First-principles data

With r²SCAN+U, we obtain for monoclinic CoAlB2O6 (#15) a K0 of 281 GPa.